Calculated properties

Compound, Space group, Case, Method, Isotropic ¹³C hyperfine coupling constant [MHz], b(¹³C) (where A∥ = a + 2b) [MHz], Site spin magnetisation (Voronoi-cell integration) [electrons], s contribution to the site's PAW-sphere spin magnetisation [electrons], p-orbital spin population in the atom's PAW sphere [electrons]
C, Fd-3m, "Ag on C's site, charge -2, spin 1/2, about Cs symmetry, nucleus: C with 4 C at 1.52 to 1.55 Å, 5.34 Å from the atom with the most spin, mean of 2 alike", HSE06 hybrid DFT, 19.9, 1.66, 0.014, 0.003, 0.007